Calculated properties

At the r²SCAN level, Cr1 Ge1 Mn1 O6 in P4<sub>2</sub>nm shows a TDDFT reflectance at 58.4 nm of 16.3 %, a TDDFT reflectance at 30.4 nm of 1.08 %, an attenuation length at a wavelength of 58.4 nm from time-dependent DFT of 5.5 nm and an attenuation length at a wavelength of 30.4 nm from time-dependent DFT of 16.6 nm.
According to r²SCAN, C1 Ge3 Hf3 Ta2 in P6<sub>3</sub>/mcm has a TDDFT reflectance at 58.4 nm of 17.7 %, a TDDFT reflectance at 30.4 nm of 2.39 %, an attenuation length at a wavelength of 58.4 nm from time-dependent DFT of 17.4 nm and an attenuation length at a wavelength of 30.4 nm from time-dependent DFT of 7.8 nm.
According to LDA, Ni3 Si2 Sn1 in Cmc2<sub>1</sub> has a TDDFT reflectance at 58.4 nm of 8.2 %, a TDDFT reflectance at 30.4 nm of 0.41 %, an attenuation length at a wavelength of 58.4 nm from time-dependent DFT of 15.8 nm and an attenuation length at a wavelength of 30.4 nm from time-dependent DFT of 23.0 nm.
At the LDA level, UMo4Ir15 in R-3m shows a TDDFT reflectance at 58.4 nm of 32.6 %, a TDDFT reflectance at 30.4 nm of 3.05 %, an attenuation length at a wavelength of 58.4 nm from time-dependent DFT of 4.0 nm and an attenuation length at a wavelength of 30.4 nm from time-dependent DFT of 9.5 nm.
At the LDA level, Al1 Mg1 Y1 in R-3m shows a TDDFT reflectance at 58.4 nm of 0.10 %, a TDDFT reflectance at 30.4 nm of 0.58 %, an attenuation length at a wavelength of 58.4 nm from time-dependent DFT of 264.9 nm and an attenuation length at a wavelength of 30.4 nm from time-dependent DFT of 31.2 nm.